Calculated properties

amorphous In-Ga-Zn-O (In:Ga:Zn = 1:2:1), O atom (bonded to 1 In, 1 Ga and 1 Zn; 3.15 Å from the defect) at an O vacancy holding one H (charge +1; as H on metal; the missing O was bonded to 1 In and 2 Ga; nearest metals Ga at 1.7 Å, In at 2.7 Å, Ga at 2.9 Å, Ga at 3.0 Å and Zn at 3.1 Å) by r²SCAN (remark: not checked against measurements; a learned potential made the glass; without the cell's charged background, about 0.2 eV higher per unit of positive charge; with the core hole its sign may differ) => initial-state O 1s binding energy relative to the average for oxygen in the defect-free film -0.03 eV, initial-state O 1s core-level shift (CLS) from the same atom's binding energy in the pristine structure 0.08 eV
initially clean Si(100)-p(2×2) (asymmetric dimers) with 8.5 Br/nm² added, recoil ejection of SiBr3 from the surface, COM kick to SiBr3 along the outward normal, 1 Si-Si bond to slab, group's Si at depth 1.48 Å from topmost atom, A_cell = 1.18 nm², T = 0 K by r2SCAN molecular dynamics (remark: not checked against measurements) => estimated residual outward kinetic energy of SiBr3 after escape, for a recoil energy of 2.72 eV 0.16 eV, estimated residual outward kinetic energy of SiBr3 after escape, for a recoil energy of 3.268 eV 0.36 eV, estimated residual outward kinetic energy of SiBr3 after escape, for a recoil energy of 3.591 eV 0.55 eV
Si3H8(ads) → SiH3SiH2SiH2(ads) + H(ads) on Mo3Si(110) (Si termination, F precoverage 14.8 nm⁻²), surface cell area 1.35 nm² by harmonic transition-state theory on optB88-vdW//rev-vdW-DF2 (remark: the same calculation in rev-vdW-DF2 missed its lab check on clean surfaces' barriers; the layer has a lower arrangement that the search missed; the surface itself rearranges; counts from the reactant's rearranged layer; the top may be too high, as its layer is in a higher form than the reactant's; may include a further rebuilding of the surface; any barrier to entering the layer is left out) => log10 of the reactive sticking probability at 300 °C, assuming no blocking by the layer -7.2
SrZrO3 perovskite with 2 La on Sr sites and 1 strontium vacancy per 8 f.u., most stable of the arrangements considered, mechanically free, symmetry Pm by HSE06 on r2SCAN+rVV10 geometries (remark: not checked against measurements) => calculated band gap 5.4 eV
hydroxylated bixbyite In2O3(111), with 3.4 bridging OH per nm², surface In atom (bonded to 5 O, and to Cl of the adsorbate; 1.7 Å below the adsorbate-free surface's top heavy atom; one of 2 alike) beside reacted SiMe3Cl (split into C3H9Si (on O) and Cl (on In)), coverage 0.56 per nm² by r2SCAN+rVV10 (remark: other products may be lower) => minimum In–O bond length 2.08 Å, distance from In to its farthest bonded O neighbor 2.26 Å, substrate–adsorbate bond distance d(In–Cl) 2.83 Å
hafnon (hafnium silicate), H_i-Ti_Hf, charge 0, spin 1/2, about C1 symmetry, nucleus: Ti with 8 O at 2.03 to 2.33 Å, part of the defect and with the most spin by HSE06 => spin-up minus spin-down electron count in the atom's Voronoi cell 0.917 electrons, net s-electron spin within the atom's projector augmented-wave sphere 0.005 electrons, p-orbital spin population in the atom's PAW sphere 0.005 electrons, d-projected spin magnetization within the atom's PAW sphere 0.894 electrons
amorphous Ga-Zn-O with Ga:Zn = 1:2, Zn atom (bonded to 5 O; 3.91 Å from the defect) at an O vacancy holding one H (charge -1; as H on metal; the missing O was bonded to 1 Ga and 3 Zn; nearest metals Ga at 1.7 Å, Zn at 1.9 Å, Zn at 2.1 Å, Zn at 2.3 Å and Ga at 3.5 Å) by LAK on r2SCAN geometries (remark: such values missed their lab check; a learned potential made the glass; metals trap two of the electrons, and in HSE06 such forms are almost never as stable as charge +1) => ⁶⁷Zn quadrupolar coupling constant C_Q 23.0 MHz
Ni(iPr-dad)2 adsorbed on Ni/Si-terminated NiSi(111) precovered with 2.6 H per nm², 1.54 nm² cell, iPr-dad: 1,4-diisopropyl-1,4-diazabutadiene by rev-vdW-DF2 (remark: this method missed its lab check on clean surfaces; it binds differently on the clean surface) => ΔE_ads relative to the clean surface (positive = weaker adsorption) 0.53 eV